First-principles data

1. gaseous RuF2(OH)⁻, quintet, anion of: difluoro(hydroxo)ruthenium: ωB97X-D3(BJ) (remark: a ground state's spin is unsure) zero-point energy 0.410 eV, lowest harmonic vibrational frequency 77 cm⁻¹, maximum harmonic wavenumber ν̃_max 3875 cm⁻¹
2. gaseous ZrF4(NCMe)⁻, doublet, anion of: (acetonitrile)tetrafluorozirconium: ωB97X-D3(BJ) zero-point energy 1.438 eV